Computed values

When SnGa6Ag (P4/mmm, no. 123) is calculated with PET-MAD-S 1.6 (machine-learned potential), the atomic volume is 19 Å³/atom. When GaCu2AgTe4 (I-42m, no. 121) (biaxial ε∥ = +2%, (001) plane) is calculated with MACE-MPA-0 (machine-learned potential), the strain energy is 3.080 meV/atom and the average in-plane normal stress (+ tensile, − compressive) is 0.879 GPa. We ran M06-SX on PuSe2 (plutonium diselenide) (P4/nmm, no. 129) (biaxial ε∥ = +1.5%, (001) plane) and found that its calculated E_gap is 0.0 eV. We ran EAM (force field) on Al3NiCuPt3 (I4mm, no. 107) (biaxial ε∥ = +1%, (100) plane) and found that its strain energy is 2.206 meV/atom and its average in-plane normal stress (+ tensile, − compressive) is 2.455 GPa.